DFT results

Compound	Symmetry	System	Method	Result	measured
delafossite CuO$_2$Y	R$\bar{3}$m, no. 166	silicon on the oxygen site, 1 out of 14	HSE	theoretical widest gap near the Fermi level 1.654 eV; theoretical gap between filled and empty levels 1.654 eV; net spin moment of the cell 2 μB; largest spin moment on one atom 0.382 μB	undoped CuO2Y (phase not stated): optical gap 3.5 eV
Co$_2$Mn$_4$Pd$_2$Pt	C2/m, no. 12	-	GGA-PBEsol	density of states within about 0.4 eV of the Fermi level 1.218 states/eV per atom; spin polarisation near the Fermi level 21.69 %; largest spin moment on one atom 3.202 μB; energy of mixing from Co2Pd3Mn4 and Co2Pt3Mn4 in the C2/m structure -2.102 meV/atom	-
ordered Zn$_{0.125}$Cd$_{0.875}$S$_{0.25}$Se$_{0.5}$Te$_{0.25}$	Imm2, no. 44	-	MACE-MPA-0 (machine-learned potential)	formation energy -0.56 eV per atom	-
PdPtS$_8$Sn$_2$	P$\bar{1}$, no. 2	-	rev-vdW-DF2	bulk modulus 44 GPa	-
Br$_2$F$_3$Tl$_5$	C2/m, no. 12	-	GGA-PBEsol	lattice constant a 14.82 Å; lattice constant b 4.282 Å; lattice constant c 9.859 Å	-
RaCoTeO6	P312	neutral Ne interstitial, 27-atom cell, from the pure elements	r²SCAN	formation energy 0.60 eV	-
CrN$_5$Nb$_4$	I4/m, no. 87	-	MACE-MPA-0 (machine-learned potential)	volume 10.7 Å³ per atom	-
N$_5$Nb$_3$Ti$_2$	I4/mmm, no. 139	(110) slab, slab thickness = 4.3 Å	HSEsol	density of states within about 0.2 eV of the Fermi level 0.341 states/eV per atom	-